DFT results

When the ligand transfer F* + SiCl4 → Cl* + SiFCl3, which hands Cl to a top La atom (originally bonded to 9 F; already with 2 Cl in place of as many F) on LaF3(0001) (1.33 nm² slab cell) is calculated with r2SCAN+rVV10 (remark: other bonds change too), the bond distance of the new Cl–La bond in the final state is 2.91 angstrom.